Calculated properties

According to LDA, rhombohedral perovskite potassium niobium oxide ((0001) plane strained biaxially by +2%, remaining dimensions unchanged) (remark: doubtful) has a hole eff. mass (directional harmonic avg.) of 1.610 m_0. At the HSE06 level, ordered Ca3AsCl1.5Br1.5 (Pmmm) shows a calculated minimum direct band gap of 2.513 eV. At the PBE level, barium manganese arsenide (BaMn2As2) (I4/mmm) (AFM, alternating (001) planes) shows an atomic volume of 20.5 Å^3/atom. According to MACE-MPA-0 (machine-learned potential), ordered Ta0.5Nb0.5Al3 (P4/mmm) ((001) in-plane biaxial strain of +1%) has an atomic volume of 15.6 Å^3/atom. According to PET-MAD-S 1.6 (machine-learned potential), Cl8Hf3Na2 (R3m) (remark: without LO-TO splitting) has a highest-frequency Γ mode without LO–TO splitting of 288 cm-1. According to HSEsol, As3GaIn2 (I-4m2) ((001) plane strained biaxially by +2.4%, remaining dimensions unchanged) has a calculated band gap E_g of 0.16 eV. At the HSE06@PBE level, ordered AlIn0.5Ga0.5O3 (R3) (uniaxial strain ε = +1.6% along [11-20]) shows a calculated minimum direct band gap of 4.707 eV. According to PBEsol, CuO6ScZr2 (I-42m) has a calculated minimum direct band gap of 0.951 eV. According to PET-MAD-S 1.6 (machine-learned potential), Pb3Se2Te (P-6m2) has a formation energy of -0.47 eV per atom. At the PBEsol level, ordered SnSe0.2Te0.8 (R-3m) ((0001) in-plane biaxial strain of -0.5%) shows an atomic volume of 29.9 Å^3/atom. According to MS2, N3NbZr2 (P-3m1) (remark: doubtful: it includes the strain energy of another functional's geometry) has a formation energy of -1.61 eV per atom. According to r2SCAN, GeIr2Si2 (I4/mmm) (remark: doubtful: it includes the strain energy of another functional's geometry) has a formation energy of -0.23 eV per atom. At the PET-OMAD-S (machine-learned potential) level, ordered Ga1.5Al0.5O3 (Cm) ((010) in-plane biaxial strain of -1.5%) shows an atomic volume of 10.1 Å^3/atom. According to GLLB-SC, PbSnF2Br2 (P4mm) has a CBM effective mass of 0.46 m_0. At the r²SCAN+rVV10 level, ordered TaW0.5Mo0.5Se4 (Pmm2) shows an atomic volume of 21.5 Å^3/atom. At the r2SCAN level, ordered Hf0.5Zr0.5O2 (Pmmn) ((001) in-plane biaxial strain of -1.5%) shows a distance from O to its farthest first-shell neighbor of 2.055 Å and an out-of-plane strain normal to (001) of 0.702 %. At the LDA level, zinc tin nitride (ZnSnN2) (P21/c) (remark: without LO-TO splitting) shows a highest-frequency Γ mode without LO–TO splitting of 685 cm-1. According to PBEsol, C2K2MgO6 (R-3m) has a CBM effective mass of 1.09 m_0. According to TPSS, LaMg2 (P63/mmc) (remark: doubtful: it includes the strain energy of another functional's geometry) has a formation energy of 0.03 eV per atom. At the PBE+D3(BJ) level, ordered Mo0.5W0.5S2 (C2/m) ((100) in-plane biaxial strain of -1%) (remark: doubtful) shows a CBM effective mass of 0.53 m_0. According to PBEsol, Al4C5HfZr (R3m) ((0001) in-plane biaxial strain of -3%) has an electronic density of states near the Fermi level (within about 0.4 eV) of 0.154 states/eV per atom, an E_strained − E_unstrained of 33.92 meV per atom and an average of the two in-plane principal stresses (tension taken as positive) of -16.14 GPa. According to PBEsol, ordered GaAs0.6Sb0.4 (Cm) ((001) plane strained biaxially by -2.25%, remaining dimensions unchanged) has a calculated band gap E_g of 0.00 eV. As measured, GaAs0.6Sb0.4 (alloy, F-43m) has a band gap of 0.95 eV (298 K, E0 transition; flash-evaporated films and bulk samples, optical measurement). At the PBE+D3(BJ) level, TiMoSe2Te2 (P-6m2) shows a crystal density of 6.909 g/cm^3, an avg. NN distance r_NN of 2.647 Å, an a-axis length of 3.409 Å, a lattice parameter c of 13.30 Å and an avg. NN distance at the Ti site (6 neighbors) of 2.738 Å. At the PET-OMat-S (machine-learned potential) level, Ge4MoNi (R-3m) shows a formation energy of 0.07 eV per atom. At the LDA level, wurtzite aluminum arsenide (P63mc) shows a calculated band gap E_g of 1.59 eV. Measurements on AlAs (F-43m) find a band gap of 2.17 eV (300 K, indirect). According to r2SCAN, Mo2Si8TaW (Pmmm) ((100) in-plane biaxial strain of -0.75%) has an atomic volume of 13.5 Å^3/atom. According to PBE0@PBE, diamond cubic silicon has a calculated band gap E_g of 1.73 eV. In experiments on Si (Fd-3m), the band gap is 1.12 eV (adamantine, 300 K). According to PBEsol, O6PbSnSrZr (P4/mmm) (P = 7.5 GPa) has a volumetric strain of -4.108 %. According to PBEsol, ordered Sn0.5Si0.5O2 (Ima2) has an atomic volume of 23.5 Å^3/atom. At the HSE06@PBE level, ordered Ba0.5Sr0.5ZrO3 (Pmm2) (uniaxial strain ε = -2% along [100]) shows a calculated minimum direct band gap of 5.551 eV. According to PBEsol, L10 MnNi (P4/mmm) has a magnetic moment of 0.00 μB/atom. At the PBE level, VZn3 (Pm-3m) ((001) plane strained biaxially by -4.5%, remaining dimensions unchanged) shows an avg. NN distance r_NN of 2.582 Å, a shortest V nearest-neighbour distance of 2.582 Å and a distance from V to its farthest first-shell neighbor of 2.644 Å.